| Formula | Symmetry | Case | Theory | Calculated band gap [eV] |
|---|---|---|---|---|
| Zr$_{2}$Ag | I4/mmm, No. 139 | - | r2SCAN meta-GGA | 0.00 |
| Y$_{3}$Si$_{6}$N$_{11}$ | P4bm, No. 100 | - | HSE06 hybrid DFT | 4.34 |
| Ca3SbN | Pm-3m | start: r²SCAN | GW (G0W0@r2SCAN) | 1.48 |
| Y$_{3}$Zn$_{4}$Si$_{4}$ | Immm, No. 71 | - | r2SCAN meta-GGA | 0.00 |